We ran r2SCAN meta-GGA on VW5Mo4 in P4/mmm and found that its average volume per atom is 15.5 Å3/atom. We ran r2SCAN meta-GGA on LiAcO(TeO₃) in P2₁/m, #11 and found that its average volume per atom is 15.5 Å3/atom. We ran r2SCAN+rVV10 on C₃₂H₃₄N₄O₆ in P1̄, #2 and found that its average volume per atom is 8.8 Å3/atom. We ran r2SCAN meta-GGA on CaNi₂Zn₅ in Immm, #71 and found that its average volume per atom is 16.0 Å3/atom.